Calculated properties

Mo-site Nb paired with a neighbouring Se vacancy in free-standing ML 2H-MoSe2 | r2SCAN+rVV10 with spin–orbit coupling (remark: such values missed their lab check) | trap level Et − Ev (0/−1) 0.39 eV | trap depth Ec − Et (0/−1) 1.07 eV | CTL (0/-1) w.r.t. vacuum -5.09 eV | trap level Et − Ev (−1/−2) 2.10 eV | trap depth Ec − Et (−1/−2) -0.64 eV | CTL (-1/-2) w.r.t. vacuum -3.38 eV
isolated slab with 6 metal-atom layers built from bulk P21/c HfO2 in the (-111) orientation, bare, doped with 2 In for Hf and 1 O vacancy per 44 Å² cell, dopants in the outermost cation layer | one-shot HSE06 on r2SCAN+rVV10 orbitals and geometries (remark: not checked against measurements) | solution energy (taking up bixbyite In2O3 and giving off monoclinic HfO2) 0.090 eV per In
corundum (Al2O3), H–Hf complex (H_i–Hf_Al), charge -1, C1 but nearly C3 symmetry, local vibrational mode: the 2nd highest of 3 | r²SCAN | mode kinetic energy fraction on the defect H 0.92 | fraction of the mode's kinetic energy on one O atom 2.11 Å from the defect H atom 0.03 | angle between the c axis and the displacement of the defect H atom 89 degrees
surface reaction H2O_ads + Br_ads → HBr_ads + OH_ads on Si-terminated tetragonal MoSi2(112) | harmonic transition-state theory on r2SCAN+rVV10//rev-vdW-DF2 (remark: the same calculation in rev-vdW-DF2 missed its lab check on barriers) | log10 of the reverse rate constant in s⁻¹ at 300 °C, per site at unit coverages 12.5
Ir(111) slab with a p(2×2) array of O adatoms in threefold fcc positions (¼ monolayer), Hf atom (bonded to 4 Cl, and to O of the surface) of intact adsorbed HfCl4, coverage 0.98 per nm² | r2SCAN on r2SCAN+rVV10 geometries | Bader charge on Hf in the ground state 2.36 e | Bader charge of Hf with the core hole (hole charge included) 2.24 e | adsorbate Bader electron gain in the core-hole state (overstates charge transfer) 0.85
gaseous AsH2(SMe), name: (methanethiolato)arsine | binary-encounter-Bethe (BEB) theory on Hartree-Fock orbitals with an ωB97M-V threshold (remark: not checked against measurements) | total ionization cross section at an incident electron energy of 10 eV 0.219 Å² | total ionization cross section at an incident electron energy of 12 eV 1.04 Å² | total ionization cross section at an incident electron energy of 15 eV 2.62 Å² | total ionization cross section at an incident electron energy of 20 eV 5.36 Å² | total ionization cross section at an incident electron energy of 30 eV 8.88 Å² | total ionization cross section at an incident electron energy of 50 eV 11.3 Å²
W interstitial in a-Ru80P20, relaxed from the largest voids, mean over sites | PBEsol on r2SCAN geometries (remark: not checked against measurements; a learned potential made the glass; some hops don't start from their lowest state) | E_sol at the saddle point of the easiest hop, referenced to bulk W 2.02 eV
clean C54 TiSi2(001) surface, O atom (bonded to Ru, and to Si and Ti of the surface; one of 2 alike) of intact adsorbed RuO4, coverage 0.64 per nm² | r2SCAN ΔSCF on r2SCAN+rVV10 geometries (remark: its lab check passed, but had no case like this; the thin slab distorts; the surface is metastable, as it has a lower form; partly dissociated, with a bond stretched by over 18%; at best metastable, as a reacted form is lower; a bond of the surface opens) | binding energy Eb of the oxygen 1s level with respect to the Fermi energy after calibration to one experimental line 530.28 eV
C2H4* on Si-terminated NiSi2(111) | r2SCAN+rVV10//rev-vdW-DF2 (remark: the same calculation in rev-vdW-DF2 missed its lab check on binding energies) | ΔG_ads (harmonic approximation, 200 °C, 10 Pa) -0.06 eV | ΔG_ads (harmonic approximation, 300 °C, 10 Pa) 0.20 eV | ΔG_ads (harmonic approximation, 400 °C, 10 Pa) 0.45 eV
t-phase ZrO2 (P42/nmc) with 6.25% Ni (cation-site basis) and 3.12% compensating O vacancies (O-site basis), stress-free, one quasi-random Zr30Ni2O62 cell | r2SCAN+rVV10 (remark: this method missed its lab check) | ΔE relative to the polar Pca2_1 phase -19.2 meV per formula unit
perovskite-type LaAlO3, (001) film at -1% biaxial strain, space group I4/mcm | GGA-PBEsol (remark: not checked against measurements) | lowest zone-centre optical mode frequency (20-atom cell, LO–TO splitting neglected) 39 cm-1 | highest zone-centre optical phonon frequency in the 20-atom cell without LO-TO splitting 764 cm-1
gas-phase Ir(OH)⁺ production via e⁻ + Ir(OH)2 → Ir(OH)⁺ + OH + 2e⁻ | CCSD(T)//ωB97X-D3(BJ) (remark: not checked against measurements; a ground state's spin is unsure) | 0 K thermochemical threshold energy 12.77 eV